Simulation summary

1. NaPbIrH6 (space group F-43m): HSE06 calculated VBM–CBM gap 3.0 eV
2. CaY3Pt4Cd2 (space group C2, No. 5): PET-OMAD-S (machine-learned potential) frequency of the lowest Γ-point optical mode (negative values denote imaginary frequencies) 51.23 cm^-1